When one impact of a neutral 8 eV He atom on bare W(100) (incident along the normal, on a line that passes 1.46 Å from W at the top and 1.59 Å from W at the top, slab at 0 K, depths below the host's highest atom, negative above it) is calculated with r²SCAN molecular dynamics (remark: one trajectory, not a mean), the E_k(slab) after 95.2 fs is 0.25 eV. When one impact of a neutral 6.8 eV Xe atom on bare Pt(111) (incident at 30° from the normal, on a line that passes 1.91 Å from Pt at the top and 0.58 Å from Pt at the top, slab at 0 K, depths below the host's highest atom, negative above it) is calculated with r²SCAN molecular dynamics (remark: one trajectory, not a mean), the E_k(slab) after 1.3 fs is 0.00 eV, the E_k(slab) after 24 fs is 0.00 eV, the E_k(slab) after 44.4 fs is 0.00 eV, the E_k(slab) after 64.9 fs is 0.00 eV, the E_k(slab) after 86.6 fs is 0.08 eV and the E_k(slab) after 119.7 fs is 1.66 eV.